Simulation summary

HSE06 on r2SCAN geometries predicts that an O atom (bonded to 1 In and 2 Ga; 3.26 Å from the defect) at an O vacancy (charge +2; the missing O was bonded to 1 Ga and 2 Zn; nearest metals Zn at 2.1 Å, Zn at 3.1 Å, Zn at 3.3 Å, Zn at 3.4 Å and In at 3.4 Å) in amorphous InGaZnO4 with a low mass density of 5.24 g cm⁻³ (remark: such values missed their lab check; a learned potential made the glass; includes a lasting rearrangement of the glass) has a ¹⁷O QCC (C_Q) of 6.72 MHz.